Simulation summary

According to MACE-MPA-0 (machine-learned potential), a magnesium atom occupying a copper lattice site in Cu3SbS4 (space group P-43m) (1 out of 12) has a ΔE_sub of -1.8 eV.

According to PET-MAD-S 1.6 (machine-learned potential), a barium atom occupying a strontium lattice site in SrPd2Ga5 (space group Immm) (1 out of 4) has a ΔE_sub of 0.0 eV.

According to optPBE-vdW, V substituting for Ti in Ti3Zn3N (space group Fd-3m) (1 in 12) has a ΔE_sub of 0.6 eV.

According to DFT-r2SCAN, a silicon atom occupying a phosphorus lattice site (site 3 of 3) in SrPt4P6 (space group C2/c) (1 out of 24) has a ΔE_sub of 1.0 eV.

According to DFT (LDA), Mo substituting for V in VSe (space group Cmcm) (1 in 16) (remark: doubtful: it includes the strain energy of another functional's geometry) has a ΔE_sub of 1.2 eV.

At the r2SCAN-L level, a silver atom occupying a molybdenum lattice site in TiNbMo2 (space group P4/mmm) (1 out of 16) (remark: doubtful: it includes the strain energy of another functional's geometry) shows a ΔE_sub of 0.5 eV.

According to DFT-r2SCAN, Mo substituting for Bi in Cu3BiS4 (space group Pmn21) (1 in 4) has a ΔE_sub of -1.1 eV.

According to DFT-PBEsol, an indium atom occupying a zinc lattice site in PdCuZnAl (space group P4mm) (1 out of 8) (remark: doubtful) has a ΔE_sub of 0.4 eV.

According to PET-OMat-S (machine-learned potential), a zinc atom occupying a manganese lattice site in MgMnAu2 (space group P4/mmm) (1 out of 8) has a ΔE_sub of -0.3 eV.

According to DFT-HSE06, a molybdenum atom occupying a ruthenium lattice site (next to 4 Al and 4 Ti) in Ti2Ru3IrAl2 (space group P4/mmm) (1 out of 12) has a ΔE_sub of 3.0 eV.

At the vdW-DF-cx level, W substituting for Fe (8-fold site) in Fe3Al2Si3 (space group P-1) (1 in 12) (remark: doubtful: it includes the strain energy of another functional's geometry) shows a ΔE_sub of 1.5 eV.

According to DFT-r2SCAN, P substituting for Se in NiCo2Se4 (space group I41/amd) (1 in 16) has a ΔE_sub of 0.5 eV.

At the vdW-DF-C09 level, a lead atom occupying a magnesium lattice site in Mg2Au9Ag (space group P4/mmm) (1 out of 4) (remark: doubtful: it includes the strain energy of another functional's geometry) shows a ΔE_sub of 2.2 eV.

At the MS0 level, S substituting for Se (site 2 of 2) in Pb2SeTe (space group P2/m) (1 in 6) (remark: doubtful: it includes the strain energy of another functional's geometry) shows a ΔE_sub of 0.1 eV.

According to DFT-PBEsol, Au substituting for Ag in AgCu7 (space group Fmmm) (1 in 4) has a ΔE_sub of -0.5 eV.

At the MACE-MPA-0 (machine-learned potential) level, a mercury atom occupying a silver lattice site in K2AuAgO4 (space group Pm) (1 out of 4) shows a ΔE_sub of 0.3 eV.

At the DFT-PBEsol level, a cadmium atom occupying an indium lattice site (site 2 of 4) in HgIn4P4S (space group R3m) (1 out of 16) shows a ΔE_sub of 1.0 eV.

According to SevenNet-0+D3(BJ) (machine-learned potential), a chlorine atom occupying a sulfur lattice site (site 3 of 3) in ZrSn2S3Se3 (space group P3m1) (1 out of 12) has a ΔE_sub of -0.6 eV.

At the DFT-r2SCAN level, Hg substituting for Cd in Mg2CdSe2Te (space group Cm) (1 in 6) shows a ΔE_sub of 0.9 eV.

At the optB88-vdW level, a cadmium atom occupying a bismuth lattice site in Sc4C2Bi (space group R-3m) (1 out of 4) (remark: doubtful: it includes the strain energy of another functional's geometry) shows a ΔE_sub of 0.5 eV.

At the DFT-PBEsol level, an iodine atom occupying a bromine lattice site in Cs2TlTiBr6 (space group I4/mmm) (1 out of 18) shows a ΔE_sub of 0.5 eV.

At the DFT-HSE06 level, La substituting for Y in YRh2PtB (space group P2/m) (1 in 6) shows a ΔE_sub of 0.6 eV.

At the DFT-PBEsol level, a copper atom occupying a cadmium lattice site (site 1 of 2) in ordered Mg0.25Cd0.75Te (space group Amm2) (1 out of 12) shows a ΔE_sub of 1.3 eV.

At the DFT-r2SCAN level, an antimony atom occupying a boron lattice site in c-BP (1 out of 27) shows a ΔE_sub of 6.8 eV.